Formula; Case; Functional; Remark; Result
gaseous HfMe3; name: trimethylhafnium; ωB97M-V//ωB97X-D3(BJ); -; "Hf 5d share of the extra electron's orbital in the relaxed anion 53 %; Hf 6s share of the extra electron's orbital in the relaxed anion 30 %; share of the extra electron's orbital in the relaxed anion that lies outside the free atoms' occupied shells 10 %; root-mean-square radius of the extra electron's orbital in the relaxed anion 2.5 Å"
gaseous HfCl3(StBu); name: (tert-butanethiolato)trichlorohafnium; ωB97M-V//ωB97X-D3(BJ); -; "Hf 5d share of the extra electron's orbital in the relaxed anion 66 %; Cl 3p share of the extra electron's orbital in the relaxed anion 9 %; Hf 6s share of the extra electron's orbital in the relaxed anion 7 %; share of the extra electron's orbital in the relaxed anion that lies outside the free atoms' occupied shells 12 %; root-mean-square radius of the extra electron's orbital in the relaxed anion 1.8 Å"
gaseous HfCl3(NSi2H6); name: trichloro(disilylamido)hafnium; ωB97M-V//ωB97X-D3(BJ); -; "Hf 5d share of the extra electron's orbital in the relaxed anion 61 %; Hf 6s share of the extra electron's orbital in the relaxed anion 20 %; Cl 3p share of the extra electron's orbital in the relaxed anion 7 %; share of the extra electron's orbital in the relaxed anion that lies outside the free atoms' occupied shells 8 %; root-mean-square radius of the extra electron's orbital in the relaxed anion 1.8 Å"
gaseous HfCp2(OH)2; name: bis(cyclopentadienyl)dihydroxohafnium; ωB97M-V//ωB97X-D3(BJ); "more diffuse functions might bind the anion more; the ion is at best metastable"; "Hf 5d share of the extra electron's orbital in the relaxed anion 51 %; C 2p share of the extra electron's orbital in the relaxed anion 31 %; share of the extra electron's orbital in the relaxed anion that lies outside the free atoms' occupied shells 8 %; root-mean-square radius of the extra electron's orbital in the relaxed anion 2.1 Å"